According to WC, AgF₆Rh [R3̄] has an atomic volume of 14 Å3/atom. According to GGA-PBEsol, WNbSi4C6 [P3m1] has an atomic volume of 11 Å3/atom.